Calculated properties

rhombohedral NpY3Cs4Se8 in R-3m, no. 166 by r2SCAN+rVV10 → electrons per atom (filled shells, Cs 5p) 6.0, band centre from the valence band top (filled shells, Cs 5p) -9.48 eV, electrons per atom (filled shells, Y 4d) 1.7, electrons per atom (filled shells, Np 6d) 1.9, electrons per atom (filled shells, Np 5f) 4.2, band centre from the valence band top (filled shells, Np 5f) -0.41 eV